{"formula": "hexagonal Nb₅N₆", "sg": "P6₃/mcm", "case": "biaxially strained by -2% in the (112̄0) plane", "xc": "r2SCAN", "strain perpendicular to the (112̄0) plane [%]": 1.386}
{"formula": "hexagonal CoCu", "sg": "P6̄m2", "case": "biaxially strained by -2.4% in the (112̄0) plane", "xc": "PBEsol", "strain perpendicular to the (112̄0) plane [%]": 2.526}
{"formula": "Lu2ScIn9", "sg": "P-3m1", "case": "-2.4% biaxial strain in the (11-20) plane", "xc": "PBE", "strain perpendicular to the (112̄0) plane [%]": 2.514}
{"formula": "trigonal ordered Si₀.₅Ge₀.₅", "sg": "P3m1", "case": "biaxially strained by -1.5% in the (112̄0) plane", "xc": "PBEsol", "strain perpendicular to the (112̄0) plane [%]": 0.820}
{"formula": "B4 MgO", "case": "biaxially strained by +1.5% in the (112̄0) plane", "xc": "PBEsol", "strain perpendicular to the (112̄0) plane [%]": -1.476}
{"formula": "hexagonal Mg₂In₂O₅", "sg": "P6₃/mmc", "case": "biaxially strained by -2% in the (112̄0) plane", "xc": "r2SCAN", "strain perpendicular to the (112̄0) plane [%]": 2.248}
{"formula": "trigonal ordered Mg₀.₃₇₅Zn₀.₆₂₅O", "sg": "P3m1", "case": "biaxially strained by +1% in the (112̄0) plane", "xc": "PBEsol", "strain perpendicular to the (112̄0) plane [%]": -1.049}
{"formula": "Sn5GeSi4", "sg": "R3m", "case": "-1% biaxial strain in the (11-20) plane", "xc": "PBEsol", "strain perpendicular to the (112̄0) plane [%]": 0.976}
{"formula": "trigonal Ba₂TiVS₆", "sg": "P3̄m1", "case": "biaxially strained by -0.75% in the (112̄0) plane", "xc": "LDA", "strain perpendicular to the (112̄0) plane [%]": 0.550}
{"formula": "NiAs-type MoN", "sg": "P63/mmc", "case": "+0.75% biaxial strain in the (11-20) plane", "xc": "r2SCAN", "strain perpendicular to the (112̄0) plane [%]": -0.559}
{"formula": "rhombohedral Cs₄PbCl₆", "sg": "R3̄c", "case": "biaxially strained by -0.8% in the (112̄0) plane", "xc": "PBE", "strain perpendicular to the (112̄0) plane [%]": 0.737}
{"formula": "hexagonal MnBi", "sg": "P6₃/mmc", "case": "biaxially strained by -0.75% in the (112̄0) plane", "xc": "LDA", "strain perpendicular to the (112̄0) plane [%]": 0.629}